DFT results

Within r²SCAN+rVV10, a (001)-oriented SrNbO3/P4mm-PbTiO3/SrNbO3 heterostructure with NbO2-terminated electrodes under short-circuit boundary conditions (17 cation planes thick, ending in PbO, cubic perovskite SrNbO3 strained to fit the film, started as one domain, polarity named as it started, at the interface that the polarization points away from) (remark: not checked against measurements; the film split into two opposed domains, so its polarization and field are only means; the relaxation didn't fully converge) is found to have a number of contacts per unit area between film O and electrode Nb atoms of 6.6 per nm², a minimum d(O–Nb) across the interface (film O, electrode Nb) of 1.87 Å, a mean separation of film O and electrode Nb atoms in contact across the interface of 1.87 Å, a number of contacts per unit area between film Pb and electrode Nb atoms of 26.6 per nm², a minimum d(Pb–Nb) across the interface (film Pb, electrode Nb) of 3.69 Å and a mean separation of film Pb and electrode Nb atoms in contact across the interface of 3.69 Å. a polar orthorhombic Hf0.5Zr0.5O2(001) thin film (space group Pca2_1) with niobium (001) top and bottom electrodes shorted together (8 cation planes thick, ordered alloy, bcc Nb strained to fit the film, abrupt single-domain model, polarization counted from cubic fluorite, at the interface that the polarization points away from) was studied in r²SCAN+rVV10 (remark: not checked against measurements), where its number of contacts per unit area between film O and electrode Nb atoms equals 15.1 per nm², its minimum d(O–Nb) across the interface (film O, electrode Nb) equals 2.06 Å, its mean separation of film O and electrode Nb atoms in contact across the interface equals 2.16 Å, its number of contacts per unit area between film Zr and electrode Nb atoms equals 11.4 per nm², its minimum d(Zr–Nb) across the interface (film Zr, electrode Nb) equals 2.88 Å and its mean separation of film Zr and electrode Nb atoms in contact across the interface equals 3.43 Å.